PW91 predicts that the (010) surface of AlBN2 (Pmc21) (5.0 Å film) has an EA of 3.31 eV.